Simulation summary

rev-vdW-DF2 predicts that CH3OH adsorbed on Ru(0001) precovered with 1.3 (EtCp) per nm² (1.59 nm² cell) (remark: this method missed its lab check on clean surfaces) has an energy of adsorption (negative = exothermic) of -0.65 eV.
r²SCAN+rVV10 gives atomic O adsorbed on bare amorphous Al2O3 (coverage 0.90 per nm²) (remark: not checked against measurements; one small patch, and a learned potential made the glass) an adsorption energy, defined as E(adsorbate/surface) − E(surface) − E(free adsorbate) of -2.28 eV and an energy of adsorption from half an isolated O2 molecule of 0.55 eV.
r²SCAN+rVV10 predicts that octafluorocyclobutane adsorbed on hydroxylated monoclinic HfO2(-111), with 2.3 terminal OH, 2.3 bridging OH and 2.3 H2O per nm² (coverage 0.76 per nm², intact) (remark: not checked against measurements) has an adsorption energy, defined as E(adsorbate/surface) − E(surface) − E(free adsorbate) of -0.56 eV.
rev-vdW-DF2//r²SCAN+rVV10 gives Si2Cl6 adsorbed on low-cristobalite SiO2(101) with a surface Si–CH3 density of 4.9 nm⁻² (coverage 0.61 per nm², intact) (remark: not checked against measurements) an adsorption energy, defined as E(adsorbate/surface) − E(surface) − E(free adsorbate) of -0.37 eV.
r²SCAN+rVV10 predicts that SiH4 adsorbed on hydroxylated bixbyite Y2O3(111), with 3.1 bridging OH per nm² (coverage 0.52 per nm², intact) (remark: not checked against measurements) has an adsorption energy, defined as E(adsorbate/surface) − E(surface) − E(free adsorbate) of -0.89 eV.
rev-vdW-DF2 predicts that CH2CHOH adsorbed on the Co (0001) facet (remark: this method missed its lab check) has an energy of adsorption (negative = exothermic) of -1.11 eV and a formation energy E_f with respect to gaseous CH4, H2O and H2 of 1.84 eV.
RPBE//rev-vdW-DF2 predicts that Si2H6 adsorbed on Co/Si-terminated CoSi(100) (remark: the same calculation in rev-vdW-DF2 missed its lab check; some starts fell apart, so it may be short-lived) has an energy of adsorption (negative = exothermic) of -1.33 eV and a formation energy referenced to gas-phase SiH4 and H2 of -1.21 eV.
ωB97M-V//r²SCAN+rVV10 gives CH3 on an unpassivated Ge(100) wafer surface, p(2×2) with buckled dimers (coverage 0.78 per nm², intact) (remark: the same calculation in r2SCAN+rVV10 missed its lab check) an adsorption energy, defined as E(adsorbate/surface) − E(surface) − E(free adsorbate) of -2.61 eV.
r²SCAN+rVV10//rev-vdW-DF2 gives F(ads) on Ir(111) predosed with O to 7.8 atoms per nm² (1.03 nm² cell) (remark: the same calculation in rev-vdW-DF2 missed its lab check on clean surfaces) an energy of adsorption (negative = exothermic) of -3.19 eV and a change in adsorbate binding energy from the clean surface (positive = weakened, negative = strengthened) of 0.33 eV.
rev-vdW-DF2//r²SCAN+rVV10 gives AlCl3 on the fully Si–H terminated 4H-SiC(0001) surface (coverage 1.02 per nm², intact) (remark: not checked against measurements; counts from the monomer, though the vapour can be largely dimers) an adsorption energy, defined as E(adsorbate/surface) − E(surface) − E(free adsorbate) of -0.43 eV.
RPBE-D3//r²SCAN+rVV10 gives atomic F on free-standing single-layer MoSe2 (coverage 0.66 per nm²) (remark: not checked against measurements) an adsorption energy, defined as E(adsorbate/surface) − E(surface) − E(free adsorbate) of -1.67 eV and an energy of adsorption from half an isolated F2 molecule of -0.69 eV.
rev-vdW-DF2//r²SCAN+rVV10 gives BCl3 on the diamond (100) (2×1) reconstructed surface with each dimer atom capped by one H (coverage 0.99 per nm², intact) (remark: not checked against measurements) an adsorption energy, defined as E(adsorbate/surface) − E(surface) − E(free adsorbate) of -0.29 eV.